Computed values

triclinic BaVO3(IO3) [P1, #1] / r2SCAN shifted to the HSE06 gap / refractive index at long wavelengths: 2.03 / electronic permittivity: 4.11 / refractive index at 589 nm: 2.09 / birefringence at long wavelengths: 0.285 / birefringence at 589 nm: 0.330 / Abbe number: 21
tetragonal La2FeAuN [P4/mmm, #123] / HSE06 / calculated band gap: 0.00 eV
GdTa3O9 [Pnma] / r²SCAN / elastic constant (C44): 78.7 GPa / elastic constant (C55): 109 GPa / elastic constant (C66): 97.6 GPa
Sc4GePSe2 [P2/m] / r²SCAN / reflectance (450 nm): 34 % / reflectance (550 nm): 38 % / reflectance (633 nm): 40 % / reflectance (650 nm): 40 %